Computed values

Compound & Symmetry & System & Functional & Remark & Specific surface energy [J m-2] \\
\hline
RbLi(NO3)2 & P-421m & (111) surface & DFT (r2SCAN) & perhaps lowered by a distortion & 0.07 \\